According to DFT-r2SCAN, Ag substituting for Cu in CuAl7 (space group Fm-3m) (25% Ag) has a lattice constant a of 7.911 Å, a mean distance from the doped site to its 12 nearest neighbours of 2.851 Å and a change in volume per atom of 1.297 %.

At the DFT-r2SCAN level, P substituting for Sb in Al₆As₅Sb (space group R3) (1-in-4 replacement) shows a lattice constant a of 7.001 Å, a lattice constant c of 19.95 Å, a mean distance from the doped site to its 4 nearest neighbours of 2.404 Å and a change in volume per atom of -1.518 %.